DFT results

1. tetragonal Cd₄SSeTe₂ (P4̄m2), V_Se×, supercell of 32 atoms: HSE calculated largest eigenvalue gap in the neighborhood of the Fermi level 1.580 eV, calculated E_LUMO − E_HOMO 1.580 eV
2. monoclinic Zn₄Mg₃O₇ (C2), V_Mg× (site 2 of 2), supercell of 28 atoms: DSH (remark: doubtful) calculated largest eigenvalue gap in the neighborhood of the Fermi level 2.303 eV